Computed values

Sc2HfPd3Ge3 (space group Amm2), neutral Ge vacancy (next to 2 Hf, 3 Pd and 4 Sc), 36-atom cell / r²SCAN+SOC / density of electronic states g(E) within roughly 0.4 eV on either side of the Fermi level: 0.518 states/eV per atom